Within MS1, the (100) monoclinic BiSb3Se6 surface (P21/m) (thickness t = 11.4 Å) (remark: doubtful: it includes the strain energy of another functional's geometry) is found to have an E_surf of 0.16 J m⁻².
Within DFT (LDA), the (110) cubic TaNbVW surface (F-43m) (thickness t = 11.2 Å) (remark: doubtful: it includes the strain energy of another functional's geometry) is found to have an E_surf of 2.81 J m⁻².
The (0001) surface of Nb4V2Mo3 (P-3m1) (16.3 Å film) was studied in MS-B86bl (remark: doubtful: it includes the strain energy of another functional's geometry), where its E_surf equals 3.02 J m⁻².
the (10-10) rhombohedral V3Mo3Si2 surface (R32) (thickness t = 7.8 Å) was studied in DFT-PBEsol, where its E_surf equals 3.10 J m⁻².
the (010) orthorhombic ZrInSb2 surface (Amm2) (thickness t = 5.9 Å) was studied in DFT-r2SCAN, where its E_surf equals 1.01 J m⁻².
the (110) monoclinic Ca2RuRhO6 surface (C2/m) (thickness t = 5.9 Å) was studied in WC (remark: doubtful: it includes the strain energy of another functional's geometry), where its E_surf equals 1.65 J m⁻².
the (101) tetragonal Co2Fe surface (I4/mcm) (thickness t = 6.8 Å) was studied in DFT-PBEsol, where its E_surf equals 2.32 J m⁻².
the (11-20) rhombohedral AgAl7 surface (R-3m) (thickness t = 7.2 Å) was studied in DFT-r2SCAN, where its E_surf equals 1.02 J m⁻².
the (100) tetragonal RuRhNi2 surface (I-4m2) (thickness t = 3.6 Å) was studied in BLYP (remark: doubtful: it includes the strain energy of another functional's geometry), where its E_surf equals 1.97 J m⁻².
Within MACE-MPA-0 (machine-learned potential), the (010) R-niobium pentoxide surface (thickness t = 3.8 Å) is found to have an E_surf of 0.57 J m⁻².
Within PET-MAD-S 1.6+D3(BJ) (machine-learned potential), the (11-20) surface of Cd5S2Se3 (R3m) (6.3 Å film) is found to have an E_surf of 0.55 J m⁻².
Within DFT-r2SCAN, the (010) monoclinic TiCu3O4 surface (Cm) (thickness t = 7.3 Å) is found to have an E_surf of 0.67 J m⁻².
Within rigid-ion Morse (force field), the (001) monoclinic Ba2MgO3 surface (C2/c) (thickness t = 18.7 Å) is found to have an E_surf of 0.91 J m⁻².
The (001) surface of NaSO2 (P2/c) (5.8 Å film) was studied in DFT (LDA) (remark: doubtful: it includes the strain energy of another functional's geometry), where its E_surf equals 0.29 J m⁻².
Within DFT-PBEsol, the (110) surface of LaPtAuGa2 (P4/nmm) (4.4 Å film) is found to have an E_surf of 1.16 J m⁻².
Within DFT-r2SCAN, the (11-20) rhombohedral Sc4Pt2AgZn surface (R-3m) (thickness t = 9.3 Å) is found to have an E_surf of 1.28 J m⁻².